Calculations on Sr₃GeO (P6₃/mmc, hexagonal) with HSE06 yield a calculated band gap of 1.35 eV.

With r²SCAN+rVV10, we obtain for BiZnO₂F (P4mm, tetragonal) an energy of formation of -1.84 eV/atom.

Calculations on P substituting for S in KCuZnTiS₄ (Ama2, orthorhombic) with the study of a defect (r²SCAN, along one configuration coordinate) yield a room-temperature width of the acceptor's emission band of 0.35 eV and a defect's Huang-Rhys factor of 11.6.

With r²SCAN+rVV10, we obtain for ilmenite-type lithium metaarsenate a calculated band gap of 4.55 eV.

Calculations on Mg₇Zn₂As₂Te₆ (P-4m2, tetragonal) with r²SCAN+rVV10 yield a net moment of 0.00 μB/atom.

Calculations on BeGa₂O₄ (R-3, rhombohedral) with r2SCAN yield a hole self-trapping energy of 0.77 eV and a depth of the self-trapped hole's level of 1.94 eV.

With r²SCANh, we obtain for AgZn₇Ta₁₆O₄₈ (C2/m, monoclinic) a density of 8.48 g/cm³ and an energy above competing phases of 20 meV/atom.

Calculations on the (100) face of Zn₃₅PtTe₃₆ (Pmm2, orthorhombic) with learned potential, on a structure that it relaxed and DFT didn't yield an adsorption energy of H by a learned potential, on a structure that it relaxed and DFT didn't of 0.01 eV.